elementary step N2* → 2 N* on NiSi(111) with mixed Ni/Si termination
functional: RPBE//rev-vdW-DF2
energy of the transition state relative to the gas-phase reactant: 1.62 eV

reaction Ru(cymene)(tmm)* → Ru(cymene)* + tmm* on Ru(0001) precovered with 10.1 H per nm², 1.59 nm² cell, cymene: p-cymene, tmm: trimethylenemethane
functional: optB88-vdW//rev-vdW-DF2
remark: the same calculation in rev-vdW-DF2 missed its lab check on clean surfaces' barriers; the search may have missed a lower arrangement of the layer; the path may rise further; any barrier to entering the layer is left out; only an estimate, as no saddle converged
energy of the transition state relative to the gas-phase reactant: -1.18 eV

conversion of surface-bound SiH4 to surface-bound SiH3 and one H adatom on Rh(111) with acac preadsorbed at an areal density of 1.3 nm⁻², 1.57 nm² cell, acac: acetylacetonate
functional: r²SCAN+rVV10//rev-vdW-DF2
remark: the same calculation in rev-vdW-DF2 missed its lab check on clean surfaces' barriers; the path may rise further; only an estimate, as no saddle converged; the slab's lower magnetic state isn't used; further bonds break past the saddle
energy of the transition state relative to the gas-phase reactant: -0.19 eV

reaction AlH3(N(CH3)3)* → AlH3* + N(CH3)3* on Al/Ni-terminated NiAl(110) precovered with 22.4 Ni per nm², slab cell with a surface area of 0.94 nm²
functional: RPBE//rev-vdW-DF2
remark: the barrier may be far too high, as the path may not begin at the reactant's lowest pose; only an estimate, as no saddle converged
energy of the transition state relative to the gas-phase reactant: -1.11 eV

reaction MoCp(CO)2(NO)* → Mo(cyclo[CCHCHCHCH])(CO)2(NO)* + H* on Mo(110) precovered with 1.1 (Cp) per nm², slab cell with a surface area of 1.75 nm²
functional: r²SCAN+rVV10//rev-vdW-DF2
remark: the same calculation in rev-vdW-DF2 missed its lab check on clean surfaces' barriers; the barrier may be too high, as the path starts above the reactants' lowest state
energy of the transition state relative to the gas-phase reactant: -4.63 eV

reaction Ir(cod)(Cp)* → Ir(Cp)* + cod* on Ir(111), cod: 1,5-cyclooctadiene
functional: RPBE//rev-vdW-DF2
remark: DFT didn't follow the whole path
energy of the transition state relative to the gas-phase reactant: 2.67 eV

reaction HiPr-amd* → iPr-amd* + H* on Al/Co-terminated CoAl(110), HiPr-amd: N,N'-diisopropylacetamidine, iPr-amd: N,N'-diisopropylacetamidinate
functional: rev-vdW-DF2
remark: this method missed its lab check
energy of the transition state relative to the gas-phase reactant: -1.01 eV

dissociation of adsorbed SiH2I2 into SiH2I* and I* on Si-terminated C54 TiSi2(111)
functional: optB88-vdW//rev-vdW-DF2
remark: the same calculation in rev-vdW-DF2 missed its lab check; it probably has a faster way to split
energy of the transition state relative to the gas-phase reactant: -0.17 eV

decomposition of adsorbed Al(acac)(CH3)2 to adsorbed Al(CH3)2 and an adsorbed acetylacetonate ligand on the Al/Sc-terminated (111) surface of Al3Sc, acac: acetylacetonate
functional: RPBE//rev-vdW-DF2
remark: an earlier saddle may be higher
energy of the transition state relative to the gas-phase reactant: 0.93 eV

reaction Cu(P(CH3)3)(acac)* → Cu(P(CH3)3)* + acac* on Al-terminated θ-CuAl2(001), acac: acetylacetonate
functional: RPBE//rev-vdW-DF2
remark: the barrier may be too low, as DFT didn't follow the whole path
energy of the transition state relative to the gas-phase reactant: -1.59 eV

surface reaction SiHF3* → SiF3* + H* on the Si-terminated MnP-type RhSi(011) surface (axes b < a < c)
functional: RPBE//rev-vdW-DF2
remark: the saddle is mainly another motion than the bond's breaking
energy of the transition state relative to the gas-phase reactant: 0.31 eV

splitting of chemisorbed SiH4 into adsorbed SiH3 and a hydrogen adatom on Si-terminated WSi2(112) with the tetragonal structure
functional: RPBE//rev-vdW-DF2
energy of the transition state relative to the gas-phase reactant: 0.70 eV

SiCl3OC(CH3)(CHC(CH3)(O))(a) → SiCl2OC(CH3)(CHC(CH3)(O))(a) + Cl(a) on CoSi2 (111) with Si termination
functional: optB88-vdW//rev-vdW-DF2
remark: the same calculation in rev-vdW-DF2 missed its lab check
energy of the transition state relative to the gas-phase reactant: -0.22 eV

dissociation of adsorbed SiH2Cl2 into adsorbed SiHCl2 and H on the Si/Ti-terminated Ti5Si3(0001) surface
functional: r²SCAN+rVV10//rev-vdW-DF2
remark: the same calculation in rev-vdW-DF2 missed its lab check; the saddle has no imaginary mode on a rigid slab; run without spin, with rev-vdW-DF2's change with spin added; the program warned about an electronic state; it probably has a faster way to split
energy of the transition state relative to the gas-phase reactant: -2.39 eV

splitting of surface-bound Si2H6 into adsorbed SiH3SiH2 and one hydrogen adatom on the silicon-terminated (112) face of tetragonal MoSi2 precovered with 12.1 oxygen atoms per square nanometer, slab cell with a surface area of 1.24 nm²
functional: rev-vdW-DF2
remark: this method missed its lab check on clean surfaces' barriers; the layer has a lower arrangement that the search missed; the surface itself rearranges; may include a further rebuilding of the surface
energy of the transition state relative to the gas-phase reactant: 0.54 eV

SiH3OC(CH3)(CHC(CH3)(O))(a) fragmentation to acac(a) + SiH3(a) on (111)-oriented NiSi2 with a terminating layer of Si, acac: acetylacetonate
functional: rev-vdW-DF2
remark: this method missed its lab check
energy of the transition state relative to the gas-phase reactant: -0.86 eV

the reaction CH3CCH* → CH2CCH* + H* on Al-terminated RuAl(100)
functional: r²SCAN+rVV10//rev-vdW-DF2
remark: the same calculation in rev-vdW-DF2 missed its lab check
energy of the transition state relative to the gas-phase reactant: -0.01 eV

fragmentation of adsorbed Ta(CH3O)5 into Ta(CH3O)4 and CH3O adspecies on Si-terminated TaSi2(10-12)
functional: RPBE//rev-vdW-DF2
energy of the transition state relative to the gas-phase reactant: 0.87 eV

AlH2(CH2CHCH2)* dissociation into AlH2* and CH2CHCH2* on the Al/Ir-terminated IrAl(110) surface
functional: r²SCAN+rVV10//rev-vdW-DF2
remark: the same calculation in rev-vdW-DF2 missed its lab check; the barrier may be far too high, as the path may not begin at the reactant's lowest pose; an earlier saddle may be higher
energy of the transition state relative to the gas-phase reactant: -2.73 eV

reaction Ir(EtCp)(cod)* → Ir(cyclo[CCH2CH2CHCHCH2CH2CH])(EtCp)* + H* on Si-terminated IrSi(011) (axes b < a < c), cod: 1,5-cyclooctadiene
functional: RPBE//rev-vdW-DF2
remark: the barrier may be too low, as DFT didn't follow the whole path; the barrier may be far too high, as the path may not begin at the reactant's lowest pose
energy of the transition state relative to the gas-phase reactant: 0.75 eV